PET-OMat-S (machine-learned potential) run on antiperovskite Sr3SnO (Pm-3m) finished: bulk modulus B = 43 GPa
PET-OMat-S (machine-learned potential) run on Ca2CuGe2 (C2/m) finished: bulk modulus B = 54 GPa